With PBE+D3(BJ), we obtain for Re4S5Se3 (Pm) a ΔE_f of -0.36 eV atom⁻¹.
Calculations on MnFe2Co2 (C2/m) with DFT-PBE yield a ΔE_f of 0.02 eV atom⁻¹.
With optB88-vdW, we obtain for a 2D form of ordered W0.5Mo0.5Te0.5Se1.5 a ΔE_f of -0.36 eV atom⁻¹.
With DFT-PBE, we obtain for CoAgSi4 (R-3m) (remark: doubtful: it includes the strain energy of another functional's geometry) a ΔE_f of 0.07 eV atom⁻¹.